DFT results

With DFT (r2SCAN), we obtain for an O atom (bonded to 1 Ga and 3 Zn; 3.72 Å from the defect) at an O vacancy holding two H (charge +2; as one H on metal and a hydroxyl; the missing O was bonded to 1 In and 2 Ga; nearest metals Ga at 1.7 Å, In at 2.2 Å, Ga at 2.5 Å, Zn at 3.0 Å and Ga at 3.5 Å) in amorphous InGaZnO4 of low density (5.53 g/cm³) (remark: not checked against measurements; a learned potential made the glass; without the cell's charged background, about 0.2 eV higher per unit of positive charge; with the core hole its sign may differ) an initial-state ΔBE(O 1s) vs. the O mean in the defect-free film of 1.11 eV and an initial-state O 1s core-level shift (CLS) from the same atom's binding energy in the pristine structure of -0.06 eV.